## m-HfO2(-111) fluorinated to 18.3 F per nm², ligand transfer F* + In(CH3)3 → CH3* + InF(CH3)2, which hands CH3 to a top Hf atom (originally bonded to 5 F and 3 O), 1.31 nm^2 surface supercell
RPBE//r2SCAN+rVV10 results
remark: r2SCAN+rVV10 missed its lab check on barriers; a barrierless path may exist; a lower path may exist; a more strongly bound state lies off this path; the starting site has a lower form; the surface is metastable, as it has a lower form
effective barrier including desorption, defined as the largest rise from any state to a later state: 1.66 eV

## N migration toward the Si-terminated (011) face of IrSi from below, axes b < a < c, the most weakly bound atom of an adsorbed layer of 5.1 N atoms/nm² (4 per cell), with the others left on the surface, from its most stable site 2.15 to 4.3 Å deep to that up to 2.15 Å deep
r2SCAN+rVV10 on rescaled rev-vdW-DF2 geometries results
remark: not checked against measurements; the layer reconstructs the surface, and other reconstructions may be lower; a whole plane shifted sideways, so it may depend on the slab's size
overall electronic energy barrier (w/o ZPVE): 2.10 eV

## inward transport of oxygen atoms at the (10-11)-oriented ruthenium surface, 10.6 oxygen adatoms per square nanometer (7 per cell), all left on the surface but the most weakly bound, which moves from its best buried site no deeper than 2.15 Å to its best site 2.15 to 4.3 Å deep
r2SCAN+rVV10 on rescaled rev-vdW-DF2 geometries results
remark: not checked against measurements; a host atom moved far off its site
overall electronic energy barrier (w/o ZPVE): 2.19 eV

## OH-terminated α-cristobalite SiO2(101) with 4.9 OH nm⁻² as single silanols, reaction O-Y(MeCp)2* + H2O → O-Y(MeCp)(OH)* + MeCpH (co-reactant's ligand exchange; following O-H* + Y(MeCp)3 → O-Y(MeCp)2* + MeCpH; the grafted Y is bonded to one O and one OH of the surface), slab area 1.63 nm² per cell
RPBE//r2SCAN+rVV10 results
remark: r2SCAN+rVV10 missed its lab check on barriers; the path ends above the lowest product, and the step's own rise may be far lower
overall barrier for reaction and desorption, taken as the largest uphill energy difference from any earlier to any later state: 0.87 eV

## hydroxylated β-Ga2O3 substrate, (010) face, OH site density 5.8 nm^-2 (terminal) and 5.8 nm^-2 (bridging), reaction O-H* + Sn(OMe)4 → O-Sn(OMe)3* + MeOH (first ligand exchange), periodic surface cell, 1.37 nm²
ωB97M-V//r2SCAN+rVV10 results
remark: r2SCAN+rVV10 missed its lab check on barriers; a higher saddle may lie on the way; other bonds change too; the path ends above the lowest product, and the step's own rise may be far lower
energetic span of the reaction path, desorption included (largest rise from any state to a later one): 3.03 eV